- Sr2CuO2ClBr (I4mm, #107), (1 0 0) face, t_film = 7.9 Å: r²SCAN mean distance to the nearest neighbour 2.405 Å, distance between the film's outermost nuclei 7.076 Å, shortest distance between two atoms 1.913 Å